Calculated properties

- ordered Hf0.5Zr0.5O2 (space group Pc, monoclinic), Cu_{Hf} center, polar orthorhombic phase, Hf and Zr in alternate (001) planes, charge +1, spin 2, about C1 symmetry, nucleus: O with 1 Cu at 1.95 Å, 1 Hf at 2.13 Å and 2 Zr at 2.15 to 2.28 Å, 1.95 Å from the atom with the most spin: r2SCAN on HSE06 geometries (remark: this charge is never the stable one; a lower, rearranged state exists) ¹⁷O quadrupole coupling constant -3.53 MHz, spin density integrated over the atom's Voronoi cell 0.208 electrons
- HfSiO4 (space group I41/amd, tetragonal), V_{Si} center, charge -2, spin 1, about C2 symmetry, nucleus: O with 2 Hf at 1.93 to 1.98 Å, 2.58 Å from the atom with the most spin, mean of 2 alike: r2SCAN on HSE06 geometries (remark: this charge is never the stable one) ¹⁷O quadrupole coupling constant 1.52 MHz, spin density integrated over the atom's Voronoi cell 0.053 electrons